DFT results

Na2Ba2O6 (P21/c, no. 14) | r²SCAN | formation enthalpy -1.70 eV per atom